Calculated properties

When HfO [P-62m] (-2% uniaxial strain along [11-20]) is calculated with r2SCAN-L (remark: doubtful: the gap is so narrow that the bands may be crossed or inverted), the calculated band gap is 0.12 eV.
When Mg4TiSnO8 [P-1, no. 2] is calculated with r2SCAN-L (remark: doubtful: it includes the strain energy of another functional's geometry), the ΔE_f is -2.67 eV per atom.
We ran DFT-r2SCAN on Sr2SnTe5 [Cm, no. 8] and found that its ΔE_f is -0.93 eV per atom.
We ran DFT-r2SCAN on Pd5Au [P4/mmm, no. 123] and found that its cell volume per atom is 15.4 Å^3/atom.
We ran DFT-r2SCAN on BaSrCa4P2Bi2 [I4mm, no. 107] (remark: doubtful) and found that its hole eff. mass (directional harmonic avg.) is 0.604 m₀.
We ran DFT-r2SCAN on Ru3Ga2B2 [Cmmm, no. 65] (+1.2% uniaxial strain along [001]) and found that its cell volume per atom is 11.4 Å^3/atom.
When FeCoAl2 [P4/mmm, no. 123] is calculated with DFT (LDA), the net magnetization is 0.09 μB per atom.
We ran DFT-PBEsol on IrCuZn6 [Pmm2, no. 25] and found that its θ_D from elastic constants is 322.0 K.
We ran PET-OMat-S (machine-learned potential) on HgCdSeTe [P-4m2, no. 115] and found that its bulk modulus is 38 GPa.
When RhNiCuAl2 [P3m1] (at 3 GPa) is calculated with DFT-PBEsol, the cell volume per atom is 13.5 Å^3/atom.
We ran DFT-PBEsol on Sr2Ni4CuSb3 [P-4m2, no. 115] and found that its density of states N(E) averaged over approximately E_F ± 0.2 eV is 0.558 states/eV per atom.
When Ag2AuGaF6 [C2/m, no. 12] is calculated with DFT-r2SCAN, the θ_D from elastic constants is 220.5 K.